Calculated properties

According to r2SCAN, MnTaB₃ in Cmcm has a density of electronic states at ε_F of 0.26 per eV per atom.